DFT results

Crystal & Symmetry & System & Method & Remark & Mean size of an atom's magnetic moment [μB] & Largest size of an atom's magnetic moment [μB] \\
\hline
cobalt silicide (Co$_2$Si) & Pnma & anti-site disordering, long-range order parameter 0.74, where 1 is ordered and 0 random, begun with parallel moments & r2SCAN on PBEsol geometries & any ferromagnetism of this host is weak, and may not be real; this functional tends to overestimate metals' moments & 0.65 & 2.08 \\